- adsorbate-free MgO(100), recoil ejection of Mg from the surface, Mg held by 5 Mg-O bonds to the surface, 0.04 Å below the outermost atom, knocked at 25° to the outward normal with a random open azimuth, 16.2 eV recoil, single trajectory, 1.41 nm² slab cell, 0 K: r²SCAN molecular dynamics magnetisation integrated within the Mg's atomic spheres at t = 49.93 fs 0.18 μB, magnetisation integrated within the Mg's atomic spheres at t = 64.07 fs 0.13 μB, magnetisation integrated within the Mg's atomic spheres at t = 80.22 fs 0.10 μB, magnetisation integrated within the Mg's atomic spheres at t = 102.54 fs 0.04 μB